Formula & Symmetry & Case & Functional & Result \\
\hline
zirconium dodecaboride & Fm$\bar{3}$m & - & phonons alone in r2SCAN, at 300 K & electronic mean free path ℓ at T = 300 K from r²SCAN, with any spin–orbit coupling correction included 6.7 nm; phonon-limited electrical resistivity at 300 K (r2SCAN, including any spin-orbit correction) 19.95 μΩ-cm \\
MnFe$_5$Al$_6$ intermetallic & Cmmm & - & r2SCAN & modulus of rigidity (G) 70 GPa; Young's modulus (Y) 178 GPa \\
SrHfGeO5 & C2/c & - & r2SCAN & mean atomic volume 14 Å³/atom \\
Ba7Al13 & P-3m1 & (0001) surface & r2SCAN & work function 2.2 eV \\